Computed values

* Ba2ZrTiO6 in Fm-3m: GGA-PBEsol volume 13.6 Å³ per atom
* GeSi2 in Imm2, -0.8% equibiaxial strain in (001): GFN1-xTB (tight binding) volume 22.6 Å³ per atom